Computed values

compound & space group & method & result \\
\hline
YNi6Pt6 & Immm & r2SCAN + SOC & orbital moment μ$_{L}$ of Y for b-axis magnetisation -0.009 Bohr magnetons; local orbital moment on Y for spin quantisation along the a axis -0.004 Bohr magnetons \\
Ga$_{2}$Pt$_{4}$NiFe & #123 & r2SCAN + SOC & m$_{orb}$(Fe) for M ∥ c 0.018 Bohr magnetons; local orbital moment on Fe for spin quantisation along the a axis 0.048 Bohr magnetons; local orbital moment on Ni for spin quantisation along the a axis 0.018 Bohr magnetons \\
FeVZr & #74 & r2SCAN + SOC & local orbital moment on V for spin quantisation along the a axis -0.029 Bohr magnetons; local orbital moment on Fe for spin quantisation along the a axis 0.043 Bohr magnetons; m$_{orb}$(Zr) for M ∥ c -0.005 Bohr magnetons; m$_{orb}$(Fe) for M ∥ c 0.044 Bohr magnetons \\
VCrSe$_{3}$ & #11 & r2SCAN + SOC & orbital moment μ$_{L}$ of Cr for b-axis magnetisation 0.003 Bohr magnetons; Cr orbital magnetic moment (spin quantization axis along [0.94 0 1]) 0.003 Bohr magnetons; V orbital magnetic moment (spin quantization axis along [0.94 0 1]) -0.015 Bohr magnetons \\